Computed values

1. Si-I, zinc–sodium defect pair (Zn_Si–Na_i), charge 0, spin 1/2, about Cs symmetry, nucleus: Si with 4 Si at 2.35 to 2.36 Å, 6.05 Å from the atom with the most spin, mean of 2 alike: HSE06 (remark: probably depends on the cell's size; the isotropic part lacks core polarization) eigenvalue of A(²⁹Si) closest to zero -3.22 MHz, intermediate-magnitude principal value of the ²⁹Si hyperfine tensor -3.52 MHz, largest-magnitude principal value of the ²⁹Si hyperfine tensor -14.4 MHz
2. bare Pd(111), Cl atom (bonded to 3 Pd of the surface) of reacted ClF3 (split into Cl (on Pd) and 3 × F (on Pd)), coverage 0.95 per nm²: r2SCAN ΔSCF on r2SCAN+rVV10 geometries (remark: not checked against measurements; other products may be lower) EB(Cl 2p3/2) + Φ(adsorbate-free surface) − EB(Cl 2p3/2 of Cl bonded to 3 F in gas-phase ClF3) -9.52 eV, Cl 2p3/2 binding-energy shift excluding final-state relaxation, with the pre-adsorption surface work function added (reference: Cl bonded to 3 F in gas-phase ClF3) -5.18 eV, final-state (FS) term of the Cl 2p3/2 CLS (ref. Cl bound to 3 F in ClF3 gas, adsorbate-free surface WF added) -4.34 eV